Within optB86b-vdW, the (010) orthorhombic YB2C surface (#55) (6.8 Å film) is found to have a density of states within about 0.2 eV of the Fermi level of 0.352 states/eV per atom.

Within N12, ScInAl (P-6m2) is found to have a density of states within about 0.2 eV of the Fermi level of 0.427 states/eV per atom and a mean Fermi velocity of 4.862 10⁵ m/s.

Within PBEsol, the (001) monoclinic Pd2AuCu2 surface (#12) (12.9 Å film) (remark: doubtful) is found to have a density of states within about 0.2 eV of the Fermi level of 0.378 states/eV per atom.

The (110) surface of CaLaZn (I4mm) (12.7 Å film) was studied in SG4, where its density of states within about 0.2 eV of the Fermi level equals 1.060 states/eV per atom.

A (100) surface slab of YPd2Ga (about 7 Å thick) was studied in HISS, where its density of states within about 0.2 eV of the Fermi level equals 0.516 states/eV per atom.

Within MVS, the (111) L12 YbIn3 surface (7.9 Å film) is found to have a density of states within about 0.2 eV of the Fermi level of 0.521 states/eV per atom.

Within PBEsol, the (010) surface of Pd3Au4Cu (C2/m) (8.0 Å film) is found to have a density of states within about 0.2 eV of the Fermi level of 0.599 states/eV per atom.

Within r2SCAN, the (100) orthorhombic Zr2Co2Sn surface (#65) (7.7 Å film) is found to have a density of states within about 0.2 eV of the Fermi level of 0.718 states/eV per atom.

the (110) tetragonal ScNi2Zn surface (#123) (8.8 Å film) was studied in r2SCAN, where its density of states within about 0.2 eV of the Fermi level equals 0.433 states/eV per atom.

Within PBEsol, the (110) monoclinic Ta5Cu surface (#12) (9.6 Å film) is found to have a density of states within about 0.2 eV of the Fermi level of 0.904 states/eV per atom.

the (101) tetragonal CoCuSn4 surface (#123) (3.6 Å film) was studied in PBEsol+SOC, where its density of states within about 0.2 eV of the Fermi level equals 0.878 states/eV per atom, its largest spin moment on one atom equals 0.898 μB and its largest orbital moment on one atom, in size equals 0.116 μB.

Within r2SCAN, the (10-10) surface of FeCo5 (P-62m) (3.7 Å film) is found to have a density of states within about 0.2 eV of the Fermi level of 0.942 states/eV per atom and a largest spin moment on one atom of 2.804 μB.

Within LDA, the (11-20) trigonal Ru3Co2Ni surface (#156) (3.9 Å film) is found to have a density of states within about 0.2 eV of the Fermi level of 1.463 states/eV per atom, a spin polarisation near the Fermi level of -23.14 % and a largest spin moment on one atom of 1.875 μB.

Within HSE06, the (110) orthorhombic plutonium surface (#70) (10.3 Å film) is found to have a density of states within about 0.2 eV of the Fermi level of 0.953 states/eV per atom.

Within r2SCAN, the (101) tetragonal Nb8Ru surface (#139) (6.1 Å film) is found to have a density of states within about 0.2 eV of the Fermi level of 1.070 states/eV per atom.

Within r2SCAN, the (010) monoclinic PdAu2Sn4 surface (#12) (10.4 Å film) is found to have a density of states within about 0.2 eV of the Fermi level of 0.416 states/eV per atom.

Within r2SCAN+rVV10, the (100) tetragonal RhCoP surface (#129) (8.7 Å film) is found to have a density of states within about 0.2 eV of the Fermi level of 0.927 states/eV per atom.

the (001) orthorhombic SrCa2Ir surface (#63) (4.6 Å film) was studied in mBEEF, where its density of states within about 0.2 eV of the Fermi level equals 0.551 states/eV per atom.

the (001) monoclinic Ag2CuIn4 surface (#12) (10.5 Å film) was studied in r2SCAN+SOC (remark: doubtful), where its density of states within about 0.2 eV of the Fermi level equals 0.406 states/eV per atom.

Within HSE06, the (101) tetragonal ordered ScIn0.8Ga0.2 surface (#123) (9.4 Å film) (remark: doubtful) is found to have a density of states within about 0.2 eV of the Fermi level of 0.533 states/eV per atom.

A (10-10) film of Ba2YS3 (about 14 Å thick (on the ordered crystal's own axes), with Ca for the outermost Ba) was studied in BLYP, where its density of states within about 0.2 eV of the Fermi level equals 0.375 states/eV per atom.

Within v2-sregTM, the (10-10) surface of TiCu3 (P63/mmc) (9.2 Å film) is found to have a density of states within about 0.2 eV of the Fermi level of 0.683 states/eV per atom.

Within MS-PBEl, the (001) orthorhombic Si3C surface (#63) (10.0 Å film) is found to have a density of states within about 0.2 eV of the Fermi level of 0.223 states/eV per atom.

Within PBEsol, the (100) tetragonal SrAg4 surface (#139) (8.6 Å film) (remark: doubtful) is found to have a density of states within about 0.2 eV of the Fermi level of 0.413 states/eV per atom.